DFT results

According to r2SCAN meta-GGA, Cu1 O4 Se1 [Pnma] has a N(E) within ~0.4 eV of E_F of 0.042 states/eV per atom, a spin polarization near the Fermi level of -96.79 % and a highest spin magnetic moment among all atomic sites of 0.729 μB. Experiment gives it an ordered moment of 0.9 μB (for Cu, 7.2 K).
According to DFT (PBEsol), a neutral chlorine vacancy defect (1-fold site) in cesium thallium chloride (Cs2TlCl5) [I4mm] (32 atoms/cell) has a total spin moment per cell of 1 μB and a highest spin magnetic moment among all atomic sites of 0.227 μB.